Computed values

crystal & space group & case & functional & result \\
\hline
Ca2YW2O8(AsO4) & I41/a & (103) surface, ending in Ca2YO2 over O, from the bulk band edges & HSE06 & electron affinity 1.67 eV \\
CuAl$_{0.875}$In$_{0.125}$S$_{2}$ & I$\bar{4}$2d & random mixed crystal & r2SCAN & energy of formation -0.93 eV per atom \\